{"compound": "trigonal ordered Cd0.5Hg0.5Se0.25Te0.75", "space_group": "P3m1, no. 156", "method": "MACE-MPA-0 (machine-learned potential)", "remark": "without LO-TO splitting", "top zone-centre optical mode [cm-1]": 158}
{"compound": "trigonal Ca2MgSe3", "space_group": "P-3m1, no. 164", "method": "DFT (LDA)", "remark": "without LO-TO splitting", "top zone-centre optical mode [cm-1]": 299}
{"compound": "tetragonal LaAgMo2O8", "space_group": "I-4, no. 82", "system": "(001) biaxial strain, ε = +3%", "method": "DFT (PBEsol)", "remark": "without LO-TO splitting", "top zone-centre optical mode [cm-1]": 878}
{"compound": "ZrV4W", "space_group": "F-43m", "system": "at 6 GPa", "method": "hybrid DFT (HSE06)", "remark": "without LO-TO splitting", "top zone-centre optical mode [cm-1]": 336}
{"compound": "H3SBr", "space_group": "R3m", "system": "+1.5% uniaxial strain along [1-100]", "method": "optB88-vdW", "remark": "without LO-TO splitting", "top zone-centre optical mode [cm-1]": 2175}
{"compound": "trigonal TlCdRhF6", "space_group": "P312, no. 149", "method": "PET-MAD-S 1.6 (machine-learned potential)", "remark": "without LO-TO splitting", "top zone-centre optical mode [cm-1]": 496}
{"compound": "monoclinic Ca3V2O8", "space_group": "C2/m, no. 12", "method": "r2SCAN+D3(BJ)-ATM", "remark": "without LO-TO splitting", "top zone-centre optical mode [cm-1]": 936}
{"compound": "tetragonal ordered Sn0.125Ge0.25Si0.625", "space_group": "I-42m, no. 121", "method": "hybrid DFT (HSE06)", "remark": "without LO-TO splitting", "top zone-centre optical mode [cm-1]": 491}